Calculated properties

HSE06 at r2SCAN's lattice gives P on Te's site next to P on Te's site in zinc-blende CdTe [F-43m] (charge +1, C2v symmetry, local vibrational mode: the 3rd highest of 5, shared by the defect's P and P) a vibrational wavenumber in the harmonic approximation using a cell with 64 sites and a single k point of 252 cm^-1.
(RPA+rSE)@PBEsol//r2SCAN+rVV10 gives the reaction Br(surface) + HF(g) → F(surface) + HBr(g) on (2×1)-reconstructed Si(100) with one Br on every dimer atom after Br→F exchange of 3.4 per nm² (1.18 nm² surface cell) (remark: r2SCAN+rVV10 missed its lab check on metals) an avg. reaction energy, zero to current coverage of -0.20 eV.
rev-vdW-DF2 gives dissociation of adsorbed Si2H6 into 2 adsorbed SiH3 on the Si-terminated Mo3Si(110) surface precovered with 7.4 Br per nm² (surface cell area 1.35 nm²) (remark: not checked against measurements; the layer rearranges into a higher form than its reference, and a lower one may exist; an adsorbed state may be short-lived) a surface reaction energy ΔE, each adsorbate in its own cell of 0.78 eV.
rev-vdW-DF2 predicts that the band of the Zn-C stretch of CH2 bonded to C and Zn (one mode per cell) at the reacting site after the step O-SiMe3* + ZnEt2 → O-ZnEt* + SiMe3Et (earlier: SiMe3(NMe2) binds at O-H and loses NMe2 as HNMe2) on Q³ α-cristobalite SiO2(101) surface (4.9 SiOH nm⁻²) (cell area 1.6 nm²) (remark: such values missed their lab check in r2SCAN+rVV10; the product may have lower forms; less sure, as it couples to atoms that were held) has a harmonic wavenumber of 503 cm^-1.
HSE06 + one-dimensional multiphonon theory predicts that P on Si's site next to a vacancy of Si in 4H-SiC [P63mc] (on the hexagonal site of Si and the quasi-cubic site of Si, net spin 1 μB at charge -2 and 0 μB at charge -3) (remark: the carrier changes its orbital on the way; such values missed their lab check badly, and real capture can be far faster) has an electron-capture cross section of the -2 charge state at 300 K, direct multiphonon process of 1.8e-20 cm², an electron-capture cross section of the -2 charge state at 150 K, direct multiphonon process of 1.7e-21 cm², an electron-capture cross section of the -2 charge state at 450 K, direct multiphonon process of 5e-20 cm², a nonradiative electron capture coefficient at 300 K, direct multiphonon emission, for a center initially in charge state -2 of 3.5e-13 cm³/s and an Eσ for electron capture near 300 K, initial charge state q = -2 of 0.07 eV.
r²SCAN predicts that a Zn atom (bonded to 4 O; 3.31 Å from the defect) at an O vacancy (charge 0; the missing O was bonded to 1 Ga and 3 Zn; nearest metals Zn at 1.4 Å, Ga at 1.6 Å, Zn at 2.4 Å, Zn at 2.6 Å and Zn at 3.3 Å) in amorphous In-Ga-Zn-O (In:Ga:Zn = 1:3:6) (remark: such values missed their lab check; a learned potential made the glass; includes a lasting rearrangement of the glass) has a ⁶⁷Zn quadrupolar coupling constant C_Q of 32.4 MHz and an EFG tensor asymmetry of 0.76.
r2SCAN on HSE06 geometries predicts that a defect pair of a scandium-for-hafnium substitution and an yttrium-for-hafnium substitution in HZO (HfZrO4) [Pc] (polar orthorhombic phase, Hf and Zr in alternate (001) planes, charge -1, spin 1/2, about C1 symmetry, nucleus: Y with 7 O at 2.16 to 2.43 Å, part of the defect, 2.43 Å from the atom with the most spin) (remark: this charge is never the stable one; the isotropic part lacks core polarization) has a ⁸⁹Y Fermi contact coupling a_iso of -2.89 MHz and a ⁸⁹Y uniaxial hyperfine constant (A∥ − a_iso)/2 of -2.01 MHz.
r2SCAN+rVV10 on r2SCAN geometries gives an excess Zn atom in non-crystalline HfO2 (most stable site in each amorphous cell, cell-averaged) (remark: not checked against measurements; a learned potential made the glass; charge or spin leaves the guest in some cells; a charge between them is left out, as it didn't stay on the guest) a (2+/0) charge transition level above the VBM of 3.24 eV.
DD-PBE0 on HSE06 geometries gives a defect pair of a beryllium-for-gallium substitution and an oxygen-for-arsenic substitution in cubic gallium arsenide (charge -1, spin 1/2, about Cs symmetry, nucleus: As with 4 Ga at 2.44 to 2.46 Å, 2.46 Å from the atom with the most spin, mean of 2 alike) (remark: this charge is never the stable one) an arsenic-75 quadrupolar coupling constant CQ of 23.0 MHz and an integrated spin magnetization in the atom's Voronoi volume of 0.049 electrons.
r2SCAN ΔSCF predicts that a defect pair of a germanium-for-gallium substitution and a zinc-for-gallium substitution in hexagonal gallium nitride (charge 0, atom: N with 1 Ge at 1.85 Å, 2 Ga at 1.95 to 1.96 Å and 1 Zn at 2.07 Å, 1.8 Å from the defect) (remark: such values missed their lab check) has a ΔBE(N 1s) vs. defect-free bulk of 0.13 eV, an initial-state component of the nitrogen 1s XPS chemical shift, referenced to the defect-free host of 0.12 eV and a ΔEB(N 1s) due to final-state effects (vs. the pristine host) of 0.01 eV.
HSE06 on r2SCAN geometries predicts that an O atom (bonded to 1 In and 2 Zn; 2.87 Å from the defect) at an O vacancy holding two H (charge 0; as two H on metals; the missing O was bonded to 3 In and 1 Zn; nearest metals In at 2.2 Å, Zn at 2.2 Å, In at 2.3 Å, In at 2.5 Å and Ga at 3.2 Å) in amorphous In-Ga-Zn-O (In:Ga:Zn = 4:1:1) (remark: such values missed their lab check; a learned potential made the glass) has a nuclear quadrupole coupling constant C_Q of ¹⁷O of 4.69 MHz.
DD-r2SCAN predicts that a defect pair of an aluminum-for-silicon substitution and a carbon-for-nitrogen substitution in beta-silicon nitride [P6_3/m] (lowest formation energy configuration for each q) (remark: the supercell may bias an open shell's anisotropy; not checked against measurements) has a lowest eigenvalue of the elastic dipole tensor in charge state +1, with the Fermi level at the VBM (positive for lattice expansion) of -4.4 eV, an intermediate principal value of the elastic dipole tensor (positive = expansive) for charge state +1, Fermi level at the VBM of 12.9 eV and a highest principal component of the elastic dipole tensor, P_max (charge state +1, Fermi level at the valence band maximum, positive for expansion of the host) of 19.3 eV.
PW6B95-D3(BJ)//ωB97X-D3(BJ) predicts that the homogeneous gas-phase protolytic reaction between RhF6 and HCl producing RhClF5 and HF (remark: the same calculation in ωB97M-V missed its lab check on transition metals' reaction enthalpies) has a ΔH of reaction at 298 K of -46.8 kJ mol⁻¹.
rev-vdW-DF2//r2SCAN+rVV10 predicts that the reaction CrCl* + 2 F* → Cr vacancy + CrF2Cl(g) at a top Cr atom (originally bonded to 5 F) on CrF3(01-12), fivefold site (1.27 nm² surface cell) (remark: not checked against measurements; a state may be metastable; includes a rearrangement of the surface; its electronic state is in doubt) has an etch product desorption energy of 4.81 eV.
DD-r2SCAN gives C on Al's site next to Zn on Al's site in alpha-Al2O3 [R-3c] (in its lowest form at each charge) (remark: not checked against measurements) a relaxation volume of the defect with charge 0 of 6.0 Å³, a strain derivative of the formation energy in charge state 0 under tensile biaxial strain in the (001) plane of -68 meV/%, a strain derivative of the defect formation energy for uniaxial stress along [100] (tensile strain positive), charge state 0, minimum over defect orientations of -41 meV/% and a strain derivative of the defect formation energy for uniaxial stress along [100] (tensile strain positive), charge state 0, maximum over defect orientations of -11 meV/%.
r2SCAN ΔSCF on r2SCAN+rVV10 geometries gives an N atom (in F2HN, which has no bond to the surface; bonded to H and 2 F; donating an H bond to N) of reacted NF3 (split into F2HN (with H from the slab, with no bond to the surface) and F (on Ti)) on TiN(111) with a full NH adlayer extending the nitrogen sublattice (at a coverage of 1.08/nm²) (remark: not checked against measurements; an idealized termination; other products may be lower) a nitrogen 1s chemical shift (initial-state part, relative to nitrogen bonded to 3 F in NF3 vapour, after adding the work function of the surface without adsorbates) of -5.01 eV.
optB88-vdW//rev-vdW-DF2 predicts that Ir(CH2CHCH2)(CO)3 adsorbed on Ir(211) with an O precoverage of 7.7 nm⁻² (surface cell area 1.82 nm²) (remark: the same calculation in rev-vdW-DF2 missed its lab check on clean surfaces; an adsorbed state may be short-lived; it may split as it lands) has an energy of adsorption (negative = exothermic) of -2.20 eV and a change in adsorption energy relative to the clean surface (positive = weaker binding) of 1.63 eV.
LAK ΔSCF on r2SCAN geometries gives an In atom (neighbours O at 2.07, 2.10, 2.12, 2.20, 2.21 and 2.44 Å; nearest metal Zn at 3.08 Å) in non-crystalline In-Zn oxide of metal composition In:Zn = 2:1 (quenched sample no. 3, free of defects) (remark: not checked against measurements; a learned potential made the glass) a ΔEB(In 3d) with respect to the pristine-film In average of -0.43 eV.
HSE predicts that C on Te's site in ZnTe [F-43m] (charge -2) has a C self-force constant (same in all directions) of 14.9 eV/Å².
PBEsol on rescaled r2SCAN geometries predicts that a suspended (111)-oriented film, 1.24 nm in thickness, of copper (Cu) [Fm-3m] (6 atomic layers thick, top surface covered by an ordered chlorine overlayer at 9 atoms nm⁻², T = 300 K, current ∥ [1-21]) (remark: not checked against measurements; the adsorbed atoms are so close that they probably repel and overlap) has a ballistic conductance per unit width for a Fermi level shift of -0.2 eV of 17.0 G₀/nm, a ballistic conductance per unit width for a Fermi level shift of -0.1 eV of 17.8 G₀/nm, a ballistic conductance per unit width for a Fermi level shift of +0.1 eV of 16.6 G₀/nm and a ballistic conductance per unit width for a Fermi level shift of +0.2 eV of 15.8 G₀/nm.
binary-encounter-Bethe (BEB) theory on G0W0 levels//ωB97X-D3(BJ) gives gaseous Si(NH2)(NMe2) (name: amido(dimethylamido)silicon) (remark: this method missed its lab check) a maximum total EI cross section of 15.0 Å².
PBEsol ΔSCF on r2SCAN+rVV10 geometries predicts that a surface Ta atom (bonded to 5 O, and to Br of the adsorbate; 1.9 Å below the adsorbate-free surface's top heavy atom) beside reacted HBr (split into Br (on Ta) and H (on O)) on amorphous Ta2O5 with 4.7 OH groups/nm² (at a coverage of 0.79/nm²) (remark: its lab check passed, but had no case like this; one small patch, and a learned potential made the glass; the surface is metastable, as it has a lower form; other products may be lower; less sure for a transition metal in a compound) has a Ta 4f7/2 relative binding energy (substrate line set to zero) of -0.01 eV.
r2SCAN+rVV10//rev-vdW-DF2 predicts that the reaction MoBr4(g) + 6 Si2Cl6(g) → MoSi2(s) + 4 SiBrCl3(g) + 6 SiCl4(g), per MoBr4 consumed (remark: this method missed its lab check, putting depositions too far uphill) has a reaction energy (electronic) of -4.11 eV, a reaction Gibbs energy at 200 °C with all gaseous species at partial pressures of 1 bar of -5.70 eV, a reaction Gibbs energy at 300 °C with all gaseous species at partial pressures of 1 bar of -5.99 eV and a reaction Gibbs energy at 400 °C with all gaseous species at partial pressures of 1 bar of -6.26 eV.
PW6B95-D3(BJ)//ωB97X-D3(BJ) gives the gas-phase abstraction Nb(CH3O)5 + NH2 → Nb(CH3O)4(HCHO) + NH3 (remark: the same calculation in ωB97M-V missed its lab check on activation energies) an enthalpy barrier at 298 K with respect to the free reactants on the doublet potential energy surface of -27.7 kJ mol⁻¹.